Simulation summary

the Ta-Mn-Fe-Sn compound TaMnFeSn (F-43m, cubic) was studied in DFT (r2SCAN), where its calculated maximum bandgap in the neighbourhood of the Fermi energy equals 0.599 eV and its calculated energy of the lowest unoccupied state relative to the highest occupied state equals 0.599 eV.

A C substitutional on As in ordered Ga0.5Al0.5As0.5Sb0.5 (P-4m2, tetragonal) (1 in 8) was studied in hybrid DFT (HSE06), where its calculated maximum bandgap in the neighbourhood of the Fermi energy equals 0.802 eV and its calculated energy of the lowest unoccupied state relative to the highest occupied state equals 0.000 eV.